Simulation summary

compound	space group	functional	remark	excess enthalpy over a mechanical mixture of Pnma K₂SnO₃ and Pnma K₂SiO₃ [meV atom⁻¹]
K8SnSi3O12	Pm	r2SCAN	doubtful: the cell and its end members may not have kept one structure	37.57
K₈Sn₃SiO₁₂	Pm	SevenNet-0+D3(BJ) (machine-learned potential)	doubtful: the cell and its end members may not have kept one structure	28.22